Simulation summary

With DFT-PBEsol, we obtain for HfZrO4 in P-4m2 (+1.6% equibiaxial strain in (110), other strain components zero) a strain energy E_s of 7.272 meV atom⁻¹ and a direction-averaged in-plane stress σ_ip (positive for tension) of 6.892 GPa.